Calculated properties

Q: What does r²SCAN give for TiAu₂Cd (space group Fm3̄m)?
A: The net magnetization is 0.00 μ_B/atom.

Task: estimate the r²SCAN result for GdCrNiB₆ (space group Imm2).
Answer: net magnetization 0.66 μ_B/atom

Task: estimate the r²SCAN+rVV10 result for LiBaBi (space group P4/nmm).
Answer: net magnetization 0.00 μ_B/atom

Task: estimate the r²SCAN result for EuMoO₄Cl (space group P1̄) (remark: the magnetic order is undecided).
Answer: net magnetization 0.86 μ_B/atom

Q: What does PBEsol give for Dy₂Ga₇Ge₅ (space group P1) (remark: 4f moments left out)?
A: The net magnetization is 0.00 μ_B/atom.

Task: estimate the r²SCAN result for Sr₂MgGe₂O₇ (space group C2/c).
Answer: net magnetization 0.00 μ_B/atom

Q: What does r²SCAN+D4 give for Bi₃GaPoTe₄ (space group P3m1)?
A: The net magnetization is 0.00 μ_B/atom.

Q: What does r²SCAN give for NaCuMnSe₂ (space group P3m1)?
A: The net magnetization is 0.00 μ_B/atom.

Task: estimate the r²SCAN result for NaMgAlF₆ (space group Pc).
Answer: net magnetization 0.00 μ_B/atom

Q: What does r²SCAN give for PtPb4 (space group P4/nbm)?
A: The net magnetization is 0.00 μ_B/atom.

Task: estimate the HSEsol result for NaY2InS4 (space group P2/m).
Answer: net magnetization 0.00 μ_B/atom

Q: What does r²SCAN give for Zr₅Pt₃C (space group P6₃/mcm)?
A: The net magnetization is 0.00 μ_B/atom.

Q: What does r²SCAN give for LaNiSn2 (space group Cmcm)?
A: The net magnetization is 0.00 μ_B/atom.

Q: What does r²SCAN give for V₅W₅Ge₂C₈ (space group R3m)?
A: The net magnetization is 0.00 μ_B/atom.

Q: What does PBE give for InAlF₄ (space group F4̄3m)?
A: The net magnetization is 0.00 μ_B/atom.

Task: estimate the r²SCAN result for anatase hafnium oxide (space group I4₁/amd).
Answer: net magnetization 0.00 μ_B/atom

Q: What does PBE give for NaB₂F₇ (space group P2₁/m)?
A: The net magnetization is 0.00 μ_B/atom.

Q: What does r²SCAN give for K4P2O7 (space group Amm2)?
A: The net magnetization is 0.00 μ_B/atom.

Q: What does HSEsol give for HgThSe2 (space group Amm2)?
A: The net magnetization is 0.00 μ_B/atom.

Task: estimate the r²SCAN+rVV10 result for RbBeB3O6 (space group P-6).
Answer: net magnetization 0.00 μ_B/atom

Task: estimate the r²SCAN result for CsBaAlF₆ (space group F4̄3m).
Answer: net magnetization 0.00 μ_B/atom

Task: estimate the r²SCAN result for YGe2 (space group Cmcm).
Answer: net magnetization 0.00 μ_B/atom

Task: estimate the r²SCAN0 result for Ba₂MgF₆ (space group I4/m).
Answer: net magnetization 0.00 μ_B/atom

Task: estimate the PBE result for rhombohedral BiAlO₃ (space group R3c).
Answer: net magnetization 0.00 μ_B/atom